First-principles data

[r²SCAN] Cr2AlAg2S6 [C2/m], at T = 300 K: cubic forces at classical thermal displacements percent of harmonic = 19, four phonon percent of heat carrying phonons scattering = 14, tunnelling percent of conductivity = 3
[r²SCAN] K2B2S7 [C2/c], at T = 300 K: cubic forces at classical thermal displacements percent of harmonic = 16, four phonon percent of heat carrying phonons scattering = 12, tunnelling percent of conductivity = 16